formula, space group, functional, remark, energy of mixing from Ag2CdSiS2Se2 and Ag2CdGeS2Se2 in the Fmm2 structure [meV/atom]
ordered Ag₂CdSi₀.₅Ge₀.₅S₂Se₂, Amm2, PBEsol+D3, doubtful: it includes the strain energy of another functional's geometry, 0.614